| crystal | space group | system | functional | remark | formation enthalpy [eV] |
|---|---|---|---|---|---|
| tetragonal AISe | - | neutral indium antisite on the silver site (In(Ag)), 32-atom cell, from the pure elements | PET-OMat-S (machine-learned potential) | - | 0.30 |
| cubic VFeCoSi | F-43m, cubic | neutral cobalt antisite on the vanadium site (Co(V)), 32-atom cell, from the pure elements | DFT-PBEsol | doubtful: it includes the strain energy of another functional's geometry | 0.97 |
| Sb2Se2Te | - | neutral missing selenium atom (v(Se)) in a sheet, 35-atom cell, from the pure elements | DFT-PBEsol | - | 1.36 |
| monoclinic ordered In0.5Ga0.5As0.5Sb0.5 | Pm, monoclinic | neutral missing indium atom (v(In)) (site 2 of 3), 24-atom cell, from the pure elements | PBE+D4 | doubtful: it includes the strain energy of another functional's geometry | 2.49 |
| Ti2C | Fd-3m | neutral C interstitial, 24-atom cell, C-rich | DFT (LDA) | doubtful: it includes the strain energy of another functional's geometry | -2.04 |
| SiGe5N8 | Pm | neutral Ge vacancy (site 4 of 5), 28-atom cell, from the pure elements | DFT-PBEsol | - | 9.56 |
| triclinic InGa3Al2P6 | P1, triclinic | neutral missing phosphorus atom (v(P)) (site 6 of 6), 24-atom cell, from the pure elements | DFT-PBE | - | 3.31 |
| trigonal ordered W0.5Mo0.5Al5 | P312, trigonal | neutral molybdenum antisite on the aluminum site (Mo(Al)) (site 5 of 5), 36-atom cell, from the pure elements | DFT-PBE | - | 0.95 |
| chalcopyrite magnesium silicon nitride | - | neutral magnesium antisite on the silicon site (Mg(Si)), 32-atom cell, from the pure elements | DFT-PBEsol | - | 6.14 |
| VW4Ge3Si7 | Cm | neutral W vacancy (site 3 of 4), 30-atom cell, from the pure elements | DFT-PBEsol | - | 3.20 |
| monoclinic ordered Sn0.25Ge0.25Si0.5O2 | C2/m, monoclinic | neutral missing silicon atom (v(Si)), 36-atom cell, from the pure elements | WC | doubtful: it includes the strain energy of another functional's geometry | 13.35 |
| tetragonal Ca3LaSi8 | P-4m2, tetragonal | neutral missing calcium atom (v(Ca)) (site 2 of 2), 24-atom cell, from the pure elements | PW91 | doubtful: it includes the strain energy of another functional's geometry | 3.00 |
| rocksalt columbium carbide | Fm-3m, cubic | neutral missing niobium atom (v(Nb)), 32-atom cell, Nb-rich | WC | doubtful: it includes the strain energy of another functional's geometry | 5.19 |
| orthorhombic antimony selenide bromide | Pnma, orthorhombic | neutral missing antimony atom (v(Sb)), 24-atom cell, from the pure elements | PBE+D3(BJ) | - | 2.43 |
| monoclinic ordered Ge0.75Si0.25 | Cm, monoclinic | neutral missing silicon atom (v(Si)) (site 1 of 3), 36-atom cell, Ge-rich | DFT-PBEsol | doubtful | 2.23 |
| trigonal Zr4Al2CN | P-3m1, trigonal | neutral missing zirconium atom (v(Zr)) (next to 3 C), 32-atom cell, from the pure elements | DFT-PBE | doubtful: it includes the strain energy of another functional's geometry | 5.48 |